DFT results

1. CCCHCHCCC adsorbed on the Ru (0001) facet: optB88-vdW//rev-vdW-DF2 (remark: the same calculation in rev-vdW-DF2 missed its lab check) formation energy relative to CH<sub>4</sub>(g) and H<sub>2</sub>(g) 8.36 eV